When VSc2N3 (P-3m1, trigonal) is calculated with DFT (r2SCAN), the formation energy per atom is -1.86 eV/atom.
We ran DFT (r2SCAN) on Th2CuIn (Fm-3m) and found that its shear modulus is 14.1 GPa and its Young's modulus (Y) is 39.8 GPa.